hydrogenated amorphous silicon carbide (SiC:H) with 42% H (modelled as Si40C44H60), reaction Si-CH3 + H2S → Si-SH + CH4 of one molecule with one Si-CH3 bond, at one 1.87 Å bond picked for a low transition state, with the attacked Si bonded to 1 H and 3 C, and the leaving C to 3 H and 1 Si at angles of 107°, 112° and 114° to the bond, with the molecule beside it, before it reacts; r²SCAN+rVV10 (remark: the glass is a bond-switching model); Si···C separation of the attacked centre and the leaving atom: 1.88 Å; distance of the molecule's sulfur atom from the attacked silicon atom: 3.26 Å; S(molecule)–H(transferred) distance: 1.34 Å; C···H distance (leaving atom to transferred atom): 2.87 Å